Computed values

Na4Cd2SnSiS8 (P1) by r²SCAN+rVV10 -> net spin moment 0.0 μ_B/atom
Fe1 Mn1 (P4/mmm) by r²SCAN -> net spin moment 1.2 μ_B/atom
NaFe4In2SbO12 (R3) by r²SCAN+U -> net spin moment 0.0 μ_B/atom
In1 O1 Ti1 (P1) by r²SCAN -> net spin moment 0.0 μ_B/atom
Fe3SI4 (P1) by r²SCAN+U+rVV10 -> net spin moment 0.0 μ_B/atom
ScCrTaO7 (P21/c) by r²SCAN+rVV10 -> net spin moment 0.0 μ_B/atom
F4 Ni1 Pd1 (P21/c) by r²SCAN -> net spin moment 0.0 μ_B/atom
Al1 O5 Sc1 Ti1 (Cmc21) by r²SCAN -> net spin moment 0.0 μ_B/atom